Computed values

## formation of trigonal-bipyramidal [In(OH)2(H2O)3]⁺(aq) from octahedral [In(OH)2(H2O)4]⁺(aq) (both singlets), balanced by liquid water
ωB97M-V/SMD//B3LYP-D4 with no outer waters results
remark: not checked against measurements
standard Gibbs energy change (ΔG°, 25 °C): 12.0 kJ mol⁻¹

## CH3* on Si-terminated t-WSi2(112)
r2SCAN+rVV10//rev-vdW-DF2 results
remark: the same calculation in rev-vdW-DF2 missed its lab check
ΔE_ads (negative for stable adsorption): -2.87 eV
formation energy relative to CH4(g) and H2(g): -0.52 eV

## O-vacancy center near the dielectric/semiconductor interface of HfO2/SiO2/s-Si0.5Ge0.5(001) (strained to Si), 0.3 Å into the Si0.5Ge0.5 from interface 1, the upper (001) face of Si0.5Ge0.5 against SiO2, total charge 0, reaction: Si-Si + H2 → Si-H + H-Si
r²SCAN results
remark: one path at one site in one model; only H's modes are counted; not checked against measurements
ΔZPE of the forward barrier for H: -0.042 eV
ZPE correction to the forward barrier (D): -0.029 eV
ΔZPE of the reverse barrier with hydrogen: -0.096 eV
zero-point contribution to the barrier of the back reaction with deuterium: -0.068 eV
zero-point energy of the products minus that of the reactants, with hydrogen: 0.055 eV
ZPE correction to the reaction energy (D): 0.039 eV

## AlBr3 adsorbed on W(110)
detailed balance with unit sticking on optB88-vdW//rev-vdW-DF2 results
remark: the same calculation in rev-vdW-DF2 missed its lab check on binding energies; a pose with a barely broken bond is lower; some starts fell apart, so it may be short-lived
desorption rate constant at 200 °C, log10(k/s⁻¹): -11.4
desorption rate constant at 300 °C, log10(k/s⁻¹): -6.6
desorption rate constant at 400 °C, log10(k/s⁻¹): -3.3